DFT results

r2SCAN meta-GGA gives InGa2BSb4 (Pm) a shortest In nearest-neighbour distance of 2.722 Å and a maximum first-shell bond length around indium of 2.799 Å.
r2SCAN meta-GGA predicts that trigonal In3Pd2 (P-3m1, No. 164) (-2.4% (0001) biaxial strain, out-of-plane dimension fixed) (remark: doubtful: the k-mesh, or the interpolation on it, may be too coarse) has a shortest In nearest-neighbour distance of 2.700 Å.
r2SCAN meta-GGA predicts that monoclinic Br4InKRb2 (P2/m, No. 10) has a shortest In nearest-neighbour distance of 3.344 Å and a maximum first-shell bond length around indium of 3.351 Å.
r2SCAN meta-GGA predicts that AgIn2NiBiSb (C2) has a shortest In nearest-neighbour distance of 2.912 Å and a maximum first-shell bond length around indium of 3.817 Å.
HSE06 hybrid DFT predicts that In2O3 (C2/m) has a shortest In nearest-neighbour distance of 2.082 Å and a maximum first-shell bond length around indium of 2.504 Å.
HSE06 hybrid DFT predicts that monoclinic AlAs2Ga3InSb3 (Cm, No. 8) has a shortest In nearest-neighbour distance of 2.766 Å and a maximum first-shell bond length around indium of 2.793 Å.
HSE06 hybrid DFT gives monoclinic Ga2In2S5Se (C2, No. 5) a shortest In nearest-neighbour distance of 2.516 Å and a maximum first-shell bond length around indium of 2.759 Å.
HSE06 hybrid DFT gives CsKIn2O2 (Cm) a shortest In nearest-neighbour distance of 2.183 Å and a maximum first-shell bond length around indium of 2.308 Å.
r2SCAN meta-GGA predicts that monoclinic Cl4In2RbTl (P2/m, No. 10) has a shortest In nearest-neighbour distance of 3.206 Å and a maximum first-shell bond length around indium of 3.221 Å.
HSE06 hybrid DFT gives monoclinic As3Ba3In2P (C2, No. 5) a shortest In nearest-neighbour distance of 2.585 Å and a maximum first-shell bond length around indium of 2.730 Å.